Compound; Symmetry; System; Theory; Remark; Result
rhombohedral Ru2CoNi2Al3; R3m; (11-20) surface plane, 10.2-Å-thick slab; PBEsol; -; workfunction 4.88 eV
trigonal SrCaGe; P31m; zirconium at the strontium position (Zr_Sr), sublattice concentration 1/9; HISS; -; "computed largest Eg near the Fermi energy 0.312 eV; computed energy separation between the highest filled and lowest empty states 0.312 eV; net spin magnetic moment per cell 2 μ_B; largest local spin magnetic moment μ_spin 1.105 μ_B"
rhombohedral Ti4V3C3N4; R3m; -; r2SCAN; -; "a 2.979 Å; cell length c 51.01 Å"
tetragonal Ba3Mg2; P4/mmm; (1 0 1) surface plane, 16.8-Å-thick slab; LDA; doubtful: it includes the strain energy of another functional's geometry; specific surface energy 0.73 J/m2